Computed values

With HSE06 on r²SCAN geometries, we obtain for an O atom (bonded to 2 Ga and 1 Zn; 3.62 Å from the defect) at interstitial H (charge -1; as a hydroxyl; nearest metals Zn at 2.6 Å, Zn at 2.6 Å, In at 2.7 Å, Ga at 2.8 Å and Ga at 3.1 Å) in low-density amorphous structure of InGaZnO4 at 4.75 grams per cubic centimetre (remark: such values missed their lab check; a learned potential made the glass; metals trap two of the electrons, and in HSE06 such forms are almost never as stable as charge +1) a ¹⁷O quadrupolar coupling constant C_Q of 5.09 MHz.